First-principles data

Task: estimate the PET-MAD-S 1.6 (machine-learned potential) result for a Ta substitutional on Nb (TaNb) in tetragonal NbRu₂Pt in P4/mmm, #123 (1-in-8 replacement).
Answer: energy of substitution -0.25 eV

Q: What does PET-OMAD-S (machine-learned potential) give for an As substitutional on P (AsP) in tetragonal CaIrNiP₂ in I4̄m2, #119 (1-in-10 replacement)?
A: The energy of substitution is 0.68 eV.

Task: estimate the DFT-LDA result for P substituting for S (site 2 of 2) in KHS in Pmc21 (1 in 8) (remark: doubtful: it includes the strain energy of another functional's geometry).
Answer: energy of substitution 3.09 eV

Q: What does MACE-MPA-0 (machine-learned potential) give for a Sr substitutional on Ba (SrBa) in orthorhombic Ba₂LaPd₄Sn₃ in C222, #21 (1-in-6 replacement)?
A: The energy of substitution is -0.03 eV.